PET-OMAD-S (machine-learned potential) predicts that Ti$_{5}$HfCN$_{5}$ [P3m1] has an incompressibility of 257 GPa.